DFT results

| Crystal | Symmetry | Functional | Formation energy from the elements [eV per atom] |
|---|---|---|---|
| Li4Zn5In2SnN8 | P-42m, #111 | DFT-HSE06 | -0.1 |
| WMn3B4 | Pm | DFT-r2SCAN | -0.4 |
| GaHfN2 | P3m1, #156 | r2SCAN+rVV10 | -0.9 |
| copper metagermanate (CuGeO3) | R-3, #148 | r2SCAN+U | -1.4 |
| BiZn(OH)Te2·3H2O | Cm | optB86b-vdW | -0.8 |
| BaTh2GeNb2O12 | C2/c, #15 | DFT-r2SCAN | -3.2 |
| Mg4V2O9 | P-3c1 | DFT-r2SCAN | -2.8 |
| Rh3Sn2Bi | P6/mmm, #191 | DFT-r2SCAN | -0.3 |
| MgBeS2 | P41212, #92 | DFT-r2SCAN | -1.4 |
| TiV10RuSi4 | I-42m, #121 | DFT-r2SCAN | -0.5 |
| GaSi2P | I-42d, #122 | DFT-r2SCAN | -0.1 |
| α1-chromium(II) pyrophosphate | - | r2SCAN+U | -2.3 |